Compound & Space group & Case & Method & Result \\
\hline
monoclinic ScIBr & #11 & 2D sheet, 4 layers & HSE06+D3(BJ) & calculated band gap 0.00 eV \\
monoclinic Ni5CoFe6Mn3 & #8 & - & MEAM (force field) & bulk modulus 172 GPa \\
hexagonal AlTi4GeN2 & #187 & - & GGA-PBEsol & calculated band gap 0.00 eV \\
Pt4Ni4Ge5Si3 & Cm & neutral Ge vacancy (site 3 of 4), 32-atom cell & mBEEF & density of states within about 0.4 eV of the Fermi level 0.322 states/eV per atom \\
tetragonal Mg2STe & #122 & neutral Te-on-S antisite (TeS), 32-atom cell & HSE & mean outward shift of the defect site's first shell of neighbours 0.251 Å; largest shift of a host atom 0.254 Å \\
orthorhombic MnCrO2F2 & #65 & - & HSEsol & net moment 1.17 μB/atom \\
Ti5VC3 & Cmmm & neutral V vacancy, 36-atom cell & r²SCAN & density of states within about 0.4 eV of the Fermi level 0.683 states/eV per atom \\
CsNaTlBi & R3m & - & HSE & hole mass (harmonic mean over directions) 0.355 m_e \\